{"formula": "WSi4C5", "sg": "R3m", "xc": "r2SCAN meta-GGA", "density of states within about 0.4 eV of the Fermi energy [states/eV per atom]": 0.193}
{"formula": "RuCo3 intermetallic", "sg": "P-6m2", "case": "(11-20) face, t_film = 7.7 Å", "xc": "optPBE-vdW", "total magnetic moment per atom [μB per atom]": 1.22}
{"formula": "Cr5WOs2S8", "sg": "P1", "xc": "MACE-MPA-0 (machine-learned potential)", "formation energy per atom [eV atom⁻¹]": -0.31}
{"formula": "Rh2Zn intermetallic", "sg": "I4/mmm", "xc": "r2SCAN meta-GGA", "average volume per atom [Å³/atom]": 13.7}
{"formula": "Ca2Pd6Sb (calcium palladium antimonide)", "sg": "C2/m", "case": "(100) face, t_film = 19.0 Å", "xc": "DFT (PBEsol)", "calculated energy gap [eV]": 0.00}
{"formula": "Hf2ZnN (hafnium zinc nitride)", "sg": "R-3m", "case": "(11-20) face, t_film = 4.8 Å", "xc": "DFT (PBEsol)", "specific surface energy [J/m²]": 2.14}
{"formula": "Mg3Y2Co2 intermetallic", "sg": "Cmmm", "xc": "DFT (PBEsol)", "formation energy per atom [eV atom⁻¹]": -0.13}
{"formula": "ordered La2YP0.5Sb2.5", "sg": "P-1", "xc": "PET-OMat-S (machine-learned potential)", "formation energy per atom [eV atom⁻¹]": -1.27}
{"formula": "Hf2Nb2CN3", "sg": "P2/m", "case": "(110) surface, 8.0 Å film", "xc": "r2SCAN meta-GGA", "vacuum work function [eV]": 3.74}
{"formula": "Ga5N2P2As", "sg": "Imm2", "case": "(100) surface, 7.3 Å film", "xc": "HSE06 hybrid DFT", "nearest-neighbor distance averaged over all atoms [angstrom]": 2.126, "separation of the film's two opposite outermost atomic planes [angstrom]": 6.955, "minimum nearest-neighbour distance [angstrom]": 1.907}
{"formula": "NbTeSeI2", "sg": "C2/m", "case": "sheet, 2 layers", "xc": "HSEsol", "calculated energy gap [eV]": 1.60}
{"formula": "HfAgZn intermetallic", "sg": "P-62m", "xc": "r2SCAN meta-GGA", "formation energy per atom [eV atom⁻¹]": -0.05}
{"formula": "L12 Ni3Sn", "case": "Ir dopant on a Ni site, substitution level 1/24", "xc": "optB86b-vdW", "density of states within about 0.4 eV of the Fermi energy [states/eV per atom]": 0.890}
{"formula": "filled skutterudite YFe4P12", "case": "Se dopant on a P site, 4.17% Se-doped", "xc": "DFT (PBEsol)", "density of states within about 0.4 eV of the Fermi energy [states/eV per atom]": 0.448}
{"formula": "La4HfAs5 (lanthanum hafnium arsenide)", "sg": "I4", "case": "Zn dopant on an As site (next to 2 Hf and 4 La), substitution level 1/15", "xc": "DFT (PBEsol)", "lattice parameter a [angstrom]": 9.354, "unit cell dimension c [angstrom]": 5.993, "mean dopant-site bond length (CN = 6) [angstrom]": 3.086, "relative change in volume per atom [%]": -0.197}
{"formula": "La6Rh11PtGa3As9", "sg": "C222", "xc": "HSE06 hybrid DFT", "density of states within about 0.4 eV of the Fermi energy [states/eV per atom]": 0.510}